Computed values

NiSi2 (nickel disilicide) (space group Fm-3m, no. 225), N atoms randomly occupying interstitial sites, 2.9 defects per 100 lattice sites; LDA on PBEsol geometries; N(EF) 0.27 states/(eV atom)
gaseous n-C3F7OCF=CF2, name: perfluoro(propyl vinyl ether); ωB97M-V//ωB97X-D3(BJ); C-centred 2p character of the orbital holding the additional electron in the structurally relaxed anion 59 %; C-centred 2s character of the orbital holding the additional electron in the structurally relaxed anion 15 %; F-centred 2p character of the orbital holding the additional electron in the structurally relaxed anion 15 %; share of the attached electron's orbital in the relaxed anion not accounted for by the isolated atoms' occupied shells 9 %; excess-electron orbital RMS radius (optimised anion) 1.6 angstrom